According to r²SCAN+rVV10, Be/Zr co-substituted wurtzite GaN with cation-site fractions of 8.33% Be and 8.33% Zr (zero stress, one Ga₄₀Be₄Zr₄N₄₈ special quasirandom structure (SQS)) (remark: not checked against measurements) has an a lattice parameter of 3.189 Å and a cell length c of 5.149 Å.
At the r²SCAN+rVV10 level, a threefold-coordinated Ga with a dangling bond, bonded to two As and one O, near the interface of Al₂O₃ on the cation-terminated In₀.₅Ga₀.₅As(001) surface (0.5 Å into the In0.5Ga0.5As from interface 2, the lower cation-terminated (001) face of In0.5Ga0.5As against Al2O3, total charge 0, reaction: Ga-H + H2O → Ga-OH + H2) (remark: one path at one site in one model; an end point may not be fully relaxed; the path dips below its end; the products have a lower arrangement; not checked against measurements) shows a reaction energy (negative = exothermic) of 0.36 eV.